DFT results

Formula, Space group, Case, Functional, Remark, Result
BaSrNiAsO6, F-43m, "+3% uniaxial strain along [001], other dimensions held", LDA, doubtful, density of states within about 0.2 eV of the Fermi energy 0.540 states/eV per atom
Nd2PdO4, I4/mmm, -, LDA, -, density of states within about 0.2 eV of the Fermi energy 2.806 states/eV per atom; spin polarization near the Fermi level 97.45 %; max. atomic spin moment ms 2.867 μ_B
ordered Ta0.5Nb0.5Al3, #123, biaxially strained by +1% in the (001) plane, WC, -, density of states within about 0.2 eV of the Fermi energy 0.134 states/eV per atom
C11b MoGe2, -, biaxially strained by +0.5% in the (001) plane, PBEsol, -, density of states within about 0.2 eV of the Fermi energy 0.228 states/eV per atom; mean Fermi velocity ⟨vF⟩ 3.950 10⁵ m/s; ΔE vs. the undeformed cell 0.832 meV atom⁻¹; mean in-plane stress σ∥ (positive = tensile) 1.991 GPa
Ni3 Sb1, #221, -, r²SCAN, -, density of states within about 0.2 eV of the Fermi energy 0.854 states/eV per atom; mean Fermi velocity ⟨vF⟩ 2.758 10⁵ m/s; Hill shear modulus 66.53 GPa; isotropic Young's modulus in the Voigt–Reuss–Hill (VRH) scheme 178.4 GPa; single-crystal elastic constant C11 265.1 GPa; single-crystal elastic constant C12 147.7 GPa
WHfS3Te, P3m1, at 1 GPa, r2SCAN+D3(BJ), -, density of states within about 0.2 eV of the Fermi energy 0.390 states/eV per atom
dhcp Pd, -, "(0001) plane strained biaxially by +3%, remaining dimensions unchanged", r²SCAN, -, density of states within about 0.2 eV of the Fermi energy 2.314 states/eV per atom; mean Fermi velocity ⟨vF⟩ 2.072 10⁵ m/s
Hf1 Nb1 O6 Sr2, #123, -, PBEsol, -, density of states within about 0.2 eV of the Fermi energy 0.254 states/eV per atom